Simulation summary

| Compound | Symmetry | Method | Remark | Result |
|---|---|---|---|---|
| Mn3Cr4CmO12 | No. 204 | r2SCAN+U | - | formation energy -2.44 eV/atom |
| ordered AuBr0.75Cl0.25 | No. 35 | r2SCAN+rVV10 | - | Vzz(Cl) -18.4 ×10²¹ V/m²; ηQ(Cl) 0.45; Cl quadrupolar coupling constant CQ (absolute value) 36.3 MHz; highest NQR transition frequency for Cl 18.8 MHz |
| GeMn2 | No. 62 | r2SCAN | - | maximum integrated spin magnetization within an atomic sphere 3.77 μB; average spin splitting in the highest 1 eV of occupied states 0.079 eV; average spin splitting in the lowest 1 eV of unoccupied states 0.086 eV; highest degree of spin polarisation of an electric current 14 %; E(best non-AM order) − E(best AM order) 6.9 meV per magnetic atom |
| Na2CaPbF6 | R3 | r2SCAN | - | energy above hull (E_hull) 51 meV/atom; crystal binding energy relative to isolated atoms 4.40 eV/atom; D_calc 4.43 g/cc; DFT+SOC formation energy -3.134 eV/atom |
| MnV4W | No. 10 | r2SCAN | - | V–V nearest-neighbor distance 2.54 Å; minimum vanadium–manganese bond distance d_min 2.55 Å; minimum vanadium–tungsten bond distance d_min 2.59 Å |
| Ba2Ga3Sn4Zn | No. 115 | r2SCAN | - | DOS at the Fermi level 0.23 per eV per atom |
| Ca2MnRh4Ge3 | P-4m2 | r2SCAN | - | elastic constant C11 176 GPa; elastic constant C12 87.7 GPa; elastic constant C13 105 GPa; elastic constant C33 172 GPa; elastic constant C44 41.9 GPa; elastic constant C66 57.6 GPa |
| ZrPdIn5 | P4/mmm | r2SCAN | metallic, and in good metals electrons carry most of the heat | Wiedemann–Franz electronic thermal conductivity at 300 K 19 W m-1 K-1; K/μ 3.25; longitudinal sound velocity vL 3.78 km/s; transverse elastic wave velocity vt 1.77 km/s; average acoustic velocity 1.99 km/s; T_Debye 211 K; minimum lattice contribution to the thermal conductivity 0.52 W m-1 K-1 |